At the WC level, a neutral Ga vacancy in GaAlS<sub>3</sub> in #155 (40-site supercell, all Δμ = 0 relative to the elemental phases) (remark: doubtful: it includes the strain energy of another functional's geometry) shows a formation enthalpy of 4.5 eV.
At the DFT-HSE06 level, the Mg<sub>4</sub>RhNi(110) surface in #123 (t<sub>film</sub> = 4.4 Å) (remark: doubtful: it includes the strain energy of another functional's geometry) shows a surface energy γ of 1.2 J m-2.
According to DFT-r2SCAN, a neutral Au vacancy (site 4 of 5) in Pd<sub>3</sub>Au<sub>12</sub>In in #123 (32-site supercell, all Δμ = 0 relative to the elemental phases) (remark: doubtful) has a formation enthalpy of 0.9 eV.
At the DFT-r2SCAN level, the V<sub>2</sub>S<sub>3</sub>(11-20) surface in #167 (t<sub>film</sub> = 8.4 Å) (remark: doubtful: the cells may be in different spin or electronic states, so their differences needn't come from the stated change) shows a nearest-neighbor distance averaged over all atoms of 2.305 Å, an extent of the slab's atomic coordinates along the surface normal of 8.232 Å and a minimum interatomic distance of 2.250 Å.
According to DFT (LDA), the (10-10) surface of Pt2Si3 in P63/mmc (6.8 Å film) (remark: doubtful: it includes the strain energy of another functional's geometry) has a surface energy γ of 2.1 J m-2.
At the DFT-PBEsol level, a neutral Ti-on-In antisite defect in MgTi<sub>4</sub>InC<sub>2</sub> in #187 (32-site supercell, all Δμ = 0 relative to the elemental phases) shows a formation enthalpy of 1.2 eV.
According to DFT-PBEsol, a neutral Li vacancy (site 1 of 2) in Li<sub>2</sub>CaThTe<sub>4</sub> in #10 (32-site supercell, all Δμ = 0 relative to the elemental phases) has a formation enthalpy of 2.5 eV.
At the DFT-PBEsol level, the Rh<sub>4</sub>PtGa<sub>5</sub>(110) surface in #123 (t<sub>film</sub> = 4.1 Å) (remark: doubtful) shows a near-Fermi-level density of states (DOS, window half-width ≈ 0.2 eV) of 0.529 states/eV per atom.
At the r2SCAN+rVV10 level, Co substituting for In (site 1 of 2) in In3Te4 in R-3m (1 in 12) (remark: doubtful) shows a substitutional energy of 1.5 eV.
According to DFT-PBEsol, a neutral Mo-on-Ta antisite defect in TaWMo<sub>5</sub> in #107 (calculated in a cell of 35 atoms) has a near-Fermi-level density of states (DOS, window half-width ≈ 0.4 eV) of 0.522 states/eV per atom.
At the PET-MAD-S 1.6 (machine-learned potential) level, a neutral Y self-interstitial in ordered YZn<sub>2</sub>Ga<sub>0.5</sub>Al<sub>1.5</sub> in #115 (30-site supercell, all Δμ = 0 relative to the elemental phases) shows a formation enthalpy of 3.5 eV.
According to DFT-PBEsol, the (001) surface of ZrTiO4 in C2/m (21.7 Å film) has a surface energy γ of 1.3 J m-2.